{"formula": "ordered Ta0.5Nb0.5W", "sg": "Fm-3m", "case": "(110) face, 4.5 Å slab", "xc": "HISS", "DOS near E_F (about ±0.2 eV) [states/eV per atom]": 0.924}
{"formula": "Sr6Zn5Al", "sg": "Cmmm", "case": "(010) face, 16.2 Å slab", "xc": "r²SCAN", "DOS near E_F (about ±0.2 eV) [states/eV per atom]": 0.800}
{"formula": "La6Co2Pd", "sg": "P-31m", "case": "(11-20) face, 7.0 Å slab", "xc": "HSE06", "DOS near E_F (about ±0.2 eV) [states/eV per atom]": 0.766}
{"formula": "Sc2Hf2Zr", "sg": "R-3m", "xc": "optB88-vdW", "DOS near E_F (about ±0.2 eV) [states/eV per atom]": 1.520}
{"formula": "HfV3In2C2", "sg": "P3m1", "case": "(11-20) face, 7.6 Å slab", "xc": "r²SCAN", "DOS near E_F (about ±0.2 eV) [states/eV per atom]": 0.598}
{"formula": "Mg4Au3Ga", "sg": "P4/mmm", "case": "(110) surface, 4.6 Å film", "xc": "r²SCAN", "DOS near E_F (about ±0.2 eV) [states/eV per atom]": 0.350}
{"formula": "cobalt(II) telluride", "sg": "P4/nmm", "case": "nanosheet, 4-layer", "xc": "HSE06", "DOS near E_F (about ±0.2 eV) [states/eV per atom]": 0.704}
{"formula": "MoRu2", "sg": "P6_3/mmc", "xc": "HSEsol", "DOS near E_F (about ±0.2 eV) [states/eV per atom]": 0.747}
{"formula": "TaCo2B4", "sg": "Immm", "case": "(100) surface, 7.6 Å film", "xc": "BEEF-vdW", "DOS near E_F (about ±0.2 eV) [states/eV per atom]": 0.497}
{"formula": "Ti2RhS4", "sg": "C2/m", "xc": "GGA-PBEsol", "DOS near E_F (about ±0.2 eV) [states/eV per atom]": 0.512, "Voigt–Reuss–Hill shear modulus [GPa]": 65.71, "polycrystalline Young's modulus (Hill) [GPa]": 165.7, "ν (Hill average)": 0.261, "isotropic aggregate V_P [km s⁻¹]": 6.436, "v_t (polycrystal) [km s⁻¹]": 3.662}
{"formula": "Y6GaAs2", "case": "(10-10) film, about 14 Å thick (on the ordered crystal's own axes)", "xc": "GGA-PBEsol", "DOS near E_F (about ±0.2 eV) [states/eV per atom]": 1.298}
{"formula": "WRh2Co", "sg": "Ama2", "case": "(010) face, 9.2 Å slab", "xc": "r²SCAN", "DOS near E_F (about ±0.2 eV) [states/eV per atom]": 0.796, "DOS spin polarization near E_F [%]": -26.44}
{"formula": "V3Se4", "sg": "P6_3/m", "case": "(0001) face, 5.0 Å slab", "xc": "r²SCAN", "DOS near E_F (about ±0.2 eV) [states/eV per atom]": 0.584}
{"formula": "AgCu2Al2", "sg": "P4/mbm", "case": "(101) face, 10.3 Å slab", "xc": "r²SCAN", "DOS near E_F (about ±0.2 eV) [states/eV per atom]": 0.309}
{"formula": "Mg2Ga", "sg": "P-62m", "case": "(10-10) face, 4.7 Å slab", "xc": "r²SCAN", "DOS near E_F (about ±0.2 eV) [states/eV per atom]": 0.499}
{"formula": "Y6Zn5Al", "sg": "Cmmm", "case": "(010) face, 15.0 Å slab", "xc": "optPBE-vdW", "DOS near E_F (about ±0.2 eV) [states/eV per atom]": 0.932}
{"formula": "Co3PtPd", "sg": "R3m", "case": "(11-20) surface, 7.9 Å film", "xc": "GGA-PBEsol", "DOS near E_F (about ±0.2 eV) [states/eV per atom]": 1.086, "DOS spin polarization near E_F [%]": -69.59, "largest atomic spin magnetic moment [Bohr magnetons]": 2.075}
{"formula": "NaBa2RuO6", "sg": "Fm-3m", "xc": "r²SCAN", "DOS near E_F (about ±0.2 eV) [states/eV per atom]": 0.458, "DOS spin polarization near E_F [%]": 94.51, "largest atomic spin magnetic moment [Bohr magnetons]": 0.611}
{"formula": "Tc2P3", "case": "slab cut parallel to the (100) plane, with a thickness of about 10 Å", "xc": "r²SCAN", "DOS near E_F (about ±0.2 eV) [states/eV per atom]": 0.495}
{"formula": "ordered W1.5Mo0.5Cr", "sg": "P4/mmm", "xc": "vdW-DF2", "DOS near E_F (about ±0.2 eV) [states/eV per atom]": 0.555}
{"formula": "Hf4InC2Sb", "sg": "P-6m2", "case": "(11-20) surface, 8.3 Å film", "xc": "HSE06", "remark": "doubtful", "DOS near E_F (about ±0.2 eV) [states/eV per atom]": 0.389}
{"formula": "V7Cr", "sg": "I4/mmm", "case": "(100) face, 4.2 Å slab", "xc": "r2SCAN+rVV10", "DOS near E_F (about ±0.2 eV) [states/eV per atom]": 1.500}
{"formula": "V6Au", "sg": "R-3", "case": "(10-10) face, 12.9 Å slab", "xc": "r2SCAN+D3(BJ)-ATM+SOC", "DOS near E_F (about ±0.2 eV) [states/eV per atom]": 1.030}
{"formula": "TiNb3Ga2", "sg": "Cmmm", "case": "(100) face, 10.7 Å slab", "xc": "HSE06", "DOS near E_F (about ±0.2 eV) [states/eV per atom]": 0.644}